Bi incorporated on the Al sublattice in Al$_{8}$SbAs$_{7}$ [F$\bar{4}$3m] (ordered alloy, 16e site, 4 As neighbours at a mean 2.48 Å) was studied in HSE, where its luminescence band width at room temperature for capture of an electron by the defect with charge +1 equals 0.22 eV.

A Cd_Al center in monoclinic ordered Sc0.125Al0.875N [Cm] (chemically ordered alloy, 2a site, 4 N neighbors, mean bond length 1.91 Å) was studied in DD-RSH-CAM (remark: this method missed its lab check on levels), where its luminescence band width at room temperature for capture of an electron by the defect with charge 0 equals 0.52 eV.

Within DD-RSH-CAM, interstitial P in GaAlSb2 [P-4m2] (an ordered alloy) (remark: a lower state may be missing; a charge may not be stable; this method missed its lab check on levels) is found to have a luminescence band width at room temperature for capture of an electron by the defect with charge 0 of 0.22 eV.

Within DD-RSH-CAM, a Si_i center in Al2MgO4 spinel (remark: a lower state may be missing; this method missed its lab check on levels) is found to have a 300 K emission peak width (FWHM) for capture of a VBM hole by the -1 charge state of 0.79 eV.

Within DD-RSH-CAM, a Fe_i center in alpha-quartz GeO2 [P3121] (remark: a lower state may be missing; this method missed its lab check on levels) is found to have a luminescence band width at room temperature for capture of an electron by the defect with charge +3 of 0.74 eV.

Within HSE, a Re_Zn center in inverse spinel SnZn2O4 [P4122] (substitutional site 4a, coordination number 6 with O ligands, mean bond length at the site 2.13 Å) is found to have a luminescence band width at room temperature for capture of an electron by the defect with charge +3 of 0.71 eV.

A Ni_In center in cubic ordered In0.25Al0.75As [P-43m] (alloy with an ordered atomic arrangement) was studied in HSE (remark: this method missed its lab check on levels), where its 300 K emission peak width (FWHM) for capture of a VBM hole by the -2 charge state equals 0.22 eV.

Within HSE, a Cr_Ga center in cubic ordered Ga0.75Al0.25P [P-43m] (alloy with an ordered atomic arrangement) (remark: this method missed its lab check on levels) is found to have a luminescence band width at room temperature for capture of an electron by the defect with charge 0 of 0.26 eV.

A Zr_Mg center in tetragonal ordered Mg0.5Zn0.5Se [P-4m2] (alloy with an ordered atomic arrangement) was studied in HSE, where its 300 K emission peak width (FWHM) for capture of a VBM hole by the +1 charge state equals 0.35 eV.

A Cu_Zn center in zinc-blende ZnS [F-43m] was studied in HSE (remark: this method missed its lab check on levels), where its luminescence band width at room temperature for capture of an electron by the defect with charge 0 equals 0.29 eV.

A Pt_Cd center in wurtzite CdS was studied in HSE, where its luminescence band width at room temperature for capture of an electron by the defect with charge +1 equals 0.34 eV.